DFT results

## C4 Co1 Sc3 (Immm)
SevenNet-0 (machine-learned potential) results
formation energy: -0.54 eV per atom